DFT results

* Be1 S2 Zn1 in I4̄2d: DFT (PBEsol) ΔHf -0.96 eV atom⁻¹